## CoCu (C2/m)
PBEsol results
net magnetic moment: 0.77 μB/atom

## Mo6Cu7 (R-3m), +1% biaxial strain in the (0001) plane
EAM (force field) results
energy relative to the unstrained cell: 2.952 meV/atom
mean in-plane stress, positive in tension: 3.378 GPa

## manganese(II) sulfide (R3̄m), -3.6% biaxial strain parallel to (0001), zero out-of-plane strain
r2SCAN results
net magnetic moment: 0.00 μB/atom

## W₃MoGeSi₇ (Pmm2)
PET-MAD-S 1.6 (machine-learned potential) results
lowest optical phonon at the zone centre (negative if imaginary): 128.6 cm⁻¹